transition-state theory on r2SCAN+rVV10 run on amorphous SiO2 surface with an OH density of 4.1 nm⁻², reaction O-[C4H12NSi]* + HfCp(NMe2)3 → O-Hf(C5H5)(NMe2)2* + [C4H12NSi]NMe2 (HfCp(NMe2)3 = (cyclopentadienyl)tris(dimethylamido)hafnium) at a full inhibitor layer of bis(dimethylamino)dimethylsilane (bound by SiMe2(NMe2)2 + H* → SiC4H12N* + C2H7N; 2.1 per nm²), 1.45 nm² periodic slab, gas held at 10 Pa (remark: not checked against measurements; an unconfirmed saddle; one patch of a glass that a learned potential made; the slab has a lower form; with estimated vibrations) finished: log10 of the prefactor of the reaction from the adsorbed state in s⁻¹ (250 °C) = 9.8, log10 of the rate constant of the reaction from the adsorbed state in s⁻¹ (250 °C) = -14.3
LAK with a full core hole on r2SCAN geometries run on amorphous InGaZnO4, O atom (neighbours Zn at 1.88 Å (which has 3 O), Zn at 1.98 Å (4 O), Zn at 2.05 Å (4 O), Zn at 2.12 Å (4 O); 2.34 Å from the defect) at an O vacancy (charge +2; the missing O was bonded to 2 In and 2 Zn; nearest metals Zn at 2.2 Å, In at 2.3 Å, In at 2.4 Å, Zn at 2.5 Å and Zn at 3.4 Å) (remark: such values missed their lab check; a learned potential made the glass) finished: shift of the onset of the O K-edge absorption (relative to the same atom without the defect) = -0.01 eV, shift of the centroid of the O K-edge absorption (relative to the same atom without the defect) = -0.41 eV